First-principles data

According to r2SCAN+U+rVV10, K3Na3MnCl8 (space group R-3m) has a magnetization M of 0.33 μ_B/atom. At the r2SCAN level, SrRhZn (space group P4/nmm) shows a Sr 4d PDOS at E_F (states/eV/Sr atom) of 0.41, a Rh 4d PDOS at E_F (states/eV/Rh atom) of 0.27 and a Zn 3d PDOS at E_F (states/eV/Zn atom) of 0.006. At the r2SCAN+rVV10 level, Ba₆RhIr (space group C2/m) shows a Ba 5p orbital occupancy per atom of 6.0, an occupied Ba 5p band center relative to the Fermi level of -13.96 eV, a Rh 4d orbital occupancy per atom of 9.1, an occupied Rh 4d band center relative to the Fermi level of -1.63 eV, an Ir 5d orbital occupancy per atom of 8.9 and an occupied Ir 5d band center relative to the Fermi level of -1.80 eV. According to r2SCAN+rVV10, C₁₃H₁₃NO₂ (space group P2₁) has a stiffness coefficient c11 of 20.7 GPa, a stiffness coefficient c12 of 8.8 GPa, a stiffness coefficient c13 of 14.4 GPa, a stiffness coefficient c22 of 15.3 GPa, a stiffness coefficient c23 of 9.0 GPa and a stiffness coefficient c33 of 20.6 GPa.